r2SCAN predicts that Zr$_{3}$GaC$_{2}$ [P6$_{3}$/mmc] has an E$_{form}$ of -0.92 eV per atom.
r2SCAN predicts that Pb$_{2}$TeO$_{5}$ [C2/c] has an E$_{form}$ of -1.25 eV per atom.
In experiments on Sr(H2PO4)2(H2O) (phase not stated), the formation enthalpy is -819.4 kcal/mol, or -1.974 eV/atom (298 K). r2SCAN gives Sr$_{2}$P$_{4}$O$_{12}$·6H$_{2}$O [P-1] an E$_{form}$ of -1.89 eV per atom.
r2SCAN+U predicts that orthorhombic YNiO$_{3}$ perovskite has an E$_{form}$ of -2.51 eV per atom.